Task: estimate the r²SCAN result for NbCoRuIn in F-43m.
Answer: Im ε_inter at ħω = 0.5 eV 33, Im ε_inter at ħω = 0.75 eV 19, Im ε_inter at ħω = 1 eV 17, Im ε_inter at ħω = 1.25 eV 24, Im ε_inter at ħω = 1.5 eV 23 and Im ε_inter at ħω = 2 eV 21

Q: What does r²SCAN+rVV10 give for tetragonal CsRb2AuO in P4/mmm, tetragonal?
A: The Im ε_inter at ħω = 3 eV is 0.85 and the Im ε_inter at ħω = 5 eV is 5.2.

Q: What does r²SCAN give for rhombohedral BaRhZnGa in R3m, rhombohedral?
A: The Im ε_inter at ħω = 0.5 eV is 75, the Im ε_inter at ħω = 0.75 eV is 34, the Im ε_inter at ħω = 1 eV is 24, the Im ε_inter at ħω = 1.25 eV is 19, the Im ε_inter at ħω = 1.5 eV is 14 and the Im ε_inter at ħω = 2 eV is 11.

Task: estimate the r²SCAN result for monoclinic HfAu6Zn5 in P2/m, monoclinic.
Answer: Im ε_inter at ħω = 3 eV 10 and Im ε_inter at ħω = 5 eV 4.9

Q: What does r²SCAN give for Ag4GeP10 in R3m?
A: The Im ε_inter at ħω = 3 eV is 10 and the Im ε_inter at ħω = 5 eV is 13.

Q: What does r²SCAN give for tetragonal SrCu2Zn9 in I41/amd, tetragonal?
A: The Im ε_inter at ħω = 3 eV is 12 and the Im ε_inter at ħω = 5 eV is 4.1.

Q: What does r²SCAN give for monoclinic PdAg4 in C2/m, monoclinic?
A: The Im ε_inter at ħω = 0.5 eV is 10, the Im ε_inter at ħω = 0.75 eV is 3.4, the Im ε_inter at ħω = 1 eV is 2.1, the Im ε_inter at ħω = 1.25 eV is 2.0, the Im ε_inter at ħω = 1.5 eV is 3.7 and the Im ε_inter at ħω = 2 eV is 7.3.

Task: estimate the r²SCAN result for tetragonal AgIn2 in I41/amd, tetragonal.
Answer: Im ε_inter at ħω = 3 eV 7.5 and Im ε_inter at ħω = 5 eV 2.0

Q: What does r²SCAN give for rhombohedral Sc2PS in R-3m, rhombohedral?
A: The Im ε_inter at ħω = 0.5 eV is 0.38, the Im ε_inter at ħω = 0.75 eV is 6.9, the Im ε_inter at ħω = 1 eV is 2.9, the Im ε_inter at ħω = 1.25 eV is 1.7, the Im ε_inter at ħω = 1.5 eV is 1.3 and the Im ε_inter at ħω = 2 eV is 3.6.

Q: What does r²SCAN give for trigonal HfPdPt in P-3m1, trigonal?
A: The Im ε_inter at ħω = 0.5 eV is 72, the Im ε_inter at ħω = 0.75 eV is 26, the Im ε_inter at ħω = 1 eV is 19, the Im ε_inter at ħω = 1.25 eV is 16, the Im ε_inter at ħω = 1.5 eV is 15 and the Im ε_inter at ħω = 2 eV is 14.

Task: estimate the r²SCAN result for hexagonal Y3Ir2In4 in P-6, hexagonal.
Answer: Im ε_inter at ħω = 0.5 eV 61, Im ε_inter at ħω = 0.75 eV 45, Im ε_inter at ħω = 1 eV 21, Im ε_inter at ħω = 1.25 eV 18, Im ε_inter at ħω = 1.5 eV 15 and Im ε_inter at ħω = 2 eV 24

Task: estimate the r²SCAN result for orthorhombic Y2Rh2Cu in Immm, orthorhombic.
Answer: Im ε_inter at ħω = 3 eV 14 and Im ε_inter at ħω = 5 eV 6.7

Q: What does r²SCAN+rVV10 give for TlS in R-3m?
A: The Im ε_inter at ħω = 0.5 eV is 0.53, the Im ε_inter at ħω = 0.75 eV is 0.65, the Im ε_inter at ħω = 1 eV is 2.7, the Im ε_inter at ħω = 1.25 eV is 11, the Im ε_inter at ħω = 1.5 eV is 19 and the Im ε_inter at ħω = 2 eV is 8.0.

Q: What does r²SCAN give for Zr4Pd3Pt in Pm?
A: The Im ε_inter at ħω = 3 eV is 10 and the Im ε_inter at ħω = 5 eV is 10.

Q: What does r²SCAN give for Sr3Pd2Sn3 in Cmcm?
A: The Im ε_inter at ħω = 0.5 eV is 41, the Im ε_inter at ħω = 0.75 eV is 31, the Im ε_inter at ħω = 1 eV is 21, the Im ε_inter at ħω = 1.25 eV is 16, the Im ε_inter at ħω = 1.5 eV is 15 and the Im ε_inter at ħω = 2 eV is 14.

Q: What does r²SCAN+rVV10 give for tetragonal Sr4Bi2N in I4/mmm, tetragonal?
A: The Im ε_inter at ħω = 3 eV is 4.8 and the Im ε_inter at ħω = 5 eV is 6.6.

Q: What does r²SCAN give for RhPd in R-3m?
A: The Im ε_inter at ħω = 3 eV is 14 and the Im ε_inter at ħω = 5 eV is 3.9.

Task: estimate the r²SCAN result for Ca2PdPt3As4 in P-4m2.
Answer: Im ε_inter at ħω = 0.5 eV 59, Im ε_inter at ħω = 0.75 eV 39, Im ε_inter at ħω = 1 eV 31, Im ε_inter at ħω = 1.25 eV 28, Im ε_inter at ħω = 1.5 eV 26 and Im ε_inter at ħω = 2 eV 9.1

Task: estimate the r²SCAN result for tetragonal NpNi2Si2 in I4/mmm, tetragonal.
Answer: Im ε_inter at ħω = 3 eV 11 and Im ε_inter at ħω = 5 eV 9.4

Task: estimate the r²SCAN result for monoclinic Ba2Ni4CuSi4 in C2/m, monoclinic.
Answer: Im ε_inter at ħω = 0.5 eV 53, Im ε_inter at ħω = 0.75 eV 31, Im ε_inter at ħω = 1 eV 22, Im ε_inter at ħω = 1.25 eV 16, Im ε_inter at ħω = 1.5 eV 15 and Im ε_inter at ħω = 2 eV 12

Task: estimate the r²SCAN result for K3Hg2 in Immm.
Answer: Im ε_inter at ħω = 3 eV 0.99 and Im ε_inter at ħω = 5 eV 2.0

Q: What does r²SCAN give for tetragonal W2Rh9Ga in P4/mmm, tetragonal?
A: The Im ε_inter at ħω = 0.5 eV is 43, the Im ε_inter at ħω = 0.75 eV is 45, the Im ε_inter at ħω = 1 eV is 57, the Im ε_inter at ħω = 1.25 eV is 57, the Im ε_inter at ħω = 1.5 eV is 54 and the Im ε_inter at ħω = 2 eV is 46.

Q: What does r²SCAN give for tetragonal Y3MgNi2 in P4/mmm, tetragonal?
A: The Im ε_inter at ħω = 3 eV is 9.6 and the Im ε_inter at ħω = 5 eV is 8.4.

Task: estimate the r²SCAN result for monoclinic Sr2Ag2Ge in C2/c, monoclinic.
Answer: Im ε_inter at ħω = 0.5 eV 26, Im ε_inter at ħω = 0.75 eV 35, Im ε_inter at ħω = 1 eV 38, Im ε_inter at ħω = 1.25 eV 35, Im ε_inter at ħω = 1.5 eV 27 and Im ε_inter at ħω = 2 eV 17

Q: What does r²SCAN give for cubic Cr3Ni in Pm-3n, cubic?
A: The Im ε_inter at ħω = 3 eV is 25 and the Im ε_inter at ħω = 5 eV is 11.

Q: What does r²SCAN give for tetragonal CeIr2Si in I41/amd, tetragonal?
A: The Im ε_inter at ħω = 0.5 eV is 38, the Im ε_inter at ħω = 0.75 eV is 38, the Im ε_inter at ħω = 1 eV is 28, the Im ε_inter at ħω = 1.25 eV is 26, the Im ε_inter at ħω = 1.5 eV is 28 and the Im ε_inter at ħω = 2 eV is 26.

Q: What does r²SCAN give for orthorhombic BaRhZn2 in Cmcm, orthorhombic?
A: The Im ε_inter at ħω = 0.5 eV is 37, the Im ε_inter at ħω = 0.75 eV is 30, the Im ε_inter at ħω = 1 eV is 21, the Im ε_inter at ħω = 1.25 eV is 19, the Im ε_inter at ħω = 1.5 eV is 19 and the Im ε_inter at ħω = 2 eV is 15.

Q: What does r²SCAN give for trigonal Ag2Au4Zn9 in P-3m1, trigonal?
A: The Im ε_inter at ħω = 0.5 eV is 62, the Im ε_inter at ħω = 0.75 eV is 39, the Im ε_inter at ħω = 1 eV is 34, the Im ε_inter at ħω = 1.25 eV is 32, the Im ε_inter at ħω = 1.5 eV is 32 and the Im ε_inter at ħω = 2 eV is 21.

Task: estimate the r²SCAN result for orthorhombic Sc6Ru5Ga in Immm, orthorhombic.
Answer: Im ε_inter at ħω = 3 eV 14 and Im ε_inter at ħω = 5 eV 11

Task: estimate the r²SCAN result for orthorhombic BaGa2 in Imma, orthorhombic.
Answer: Im ε_inter at ħω = 3 eV 20 and Im ε_inter at ħω = 5 eV 4.3

Task: estimate the r²SCAN result for Ti4Ru5Al in P4/mmm.
Answer: Im ε_inter at ħω = 3 eV 28 and Im ε_inter at ħω = 5 eV 13

Task: estimate the r²SCAN result for tetragonal Y2Cu3AuGa4 in P-4m2, tetragonal.
Answer: Im ε_inter at ħω = 0.5 eV 44, Im ε_inter at ħω = 0.75 eV 37, Im ε_inter at ħω = 1 eV 28, Im ε_inter at ħω = 1.25 eV 21, Im ε_inter at ħω = 1.5 eV 19 and Im ε_inter at ħω = 2 eV 10